Q: What does r²SCAN on PBEsol geometries give for amorphous Mo35Al65 (melt-quenched) (remark: a learned potential made the glass)?
A: The density of states at the Fermi level is 0.44 states/(eV atom).

Q: What does DFT-PBEsol give for randomly placed interstitial N atoms in Ta (space group Im-3m) (6.0 per 100 lattice sites)?
A: The density of states at the Fermi level is 1.0 states/(eV atom).